Simulation summary

With r2SCAN+SOC, we obtain for tetragonal AgCsCl3 [I4/mmm] an electronic density of states near the Fermi level (within about 0.4 eV) of 0.220 states/eV per atom.